Computed values

Within r2SCAN on HSE06 geometries, the magnesium–silicon complex (Mg_Si–Si_C) in 4H-SiC (4H polytype, charge +3, spin 1/2, on the quasi-cubic site of C and the quasi-cubic site of Si, about Cs symmetry, nucleus: Si with 3 C at 1.86 to 1.89 Å, 3.25 Å from the atom with the most spin) (remark: the isotropic part lacks core polarization) is found to have a ²⁹Si isotropic hyperfine coupling constant of 35.8 MHz and an anisotropic part b of the silicon-29 hyperfine interaction (where A∥ = a + 2b) of 6.95 MHz.

The gold–lithium complex (Au_Si–Li_i) in Si (charge -1, spin 1/2, about C1 symmetry, nucleus: Si with 4 Si at 2.33 to 2.36 Å, 5.92 Å from the atom with the most spin) was studied in r2SCAN on HSE06 geometries (remark: the isotropic part lacks core polarization), where its ²⁹Si isotropic hyperfine coupling constant equals -23.9 MHz and its anisotropic part b of the silicon-29 hyperfine interaction (where A∥ = a + 2b) equals -3.68 MHz.

C on Si's site next to Ti on Si's site in β-Si3N4 (P63/m) (charge +1, spin 1/2, about C1 symmetry, nucleus: Si with 4 N at 1.72 to 1.73 Å, 1.72 Å from the atom with the most spin, the higher in isotropic coupling's size of 2 such) was studied in r2SCAN on HSE06 geometries (remark: the isotropic part lacks core polarization), where its ²⁹Si isotropic hyperfine coupling constant equals 32.3 MHz and its anisotropic part b of the silicon-29 hyperfine interaction (where A∥ = a + 2b) equals 0.46 MHz.

Hf on Si's site next to N on O's site in alpha-quartz SiO2 (P3221) (charge +2, spin 1/2, about C1 symmetry, nucleus: Si with 3 O at 1.58 to 1.70 Å and 1 N at 1.80 Å, 1.8 Å from the atom with the most spin) was studied in r2SCAN on HSE06 geometries (remark: the isotropic part lacks core polarization), where its ²⁹Si isotropic hyperfine coupling constant equals 17.3 MHz and its anisotropic part b of the silicon-29 hyperfine interaction (where A∥ = a + 2b) equals -1.50 MHz.